Calculated properties

α-quartz SiO2, boron-for-silicon substitution next to a phosphorus-for-silicon substitution by HSE06 → binding energy (B_{Si}^{0} + P_{Si}^{+} ⇌ (B_{Si}-P_{Si})^{+}, isolated defects minus complex) 0.20 eV, binding energy (B_{Si}^{-} + P_{Si}^{+} ⇌ (B_{Si}-P_{Si})^{0}, isolated defects minus complex) 1.35 eV
orthorhombic Hf2MgO5 (space group Cmcm), promethium-for-magnesium substitution by HSE06 (remark: 4f levels left out) → E(-/+) - E_VBM 5.71 eV, E_CBM - E(-/+) 0.74 eV, E(2-/-) - E_VBM 5.95 eV, E_CBM - E(2-/-) 0.50 eV, E(3-/2-) - E_VBM 6.30 eV, E_CBM - E(3-/2-) 0.15 eV
GaAl7N8 (space group Cm), interstitial Al by r2SCAN with HSE06 band edges → unpaired electron number in the q = +3 state 0.00, unpaired electron number in the q = +1 state 0.00, unpaired electron number in the q = 0 state 1
orthorhombic SrSeO3(100) (space group Pnma), O termination above Se by r2SCAN → occupied surface-state level above the bulk VBM 0.12 eV, average surface stress (f_xx + f_yy)/2 (positive in tension) 0.9 N/m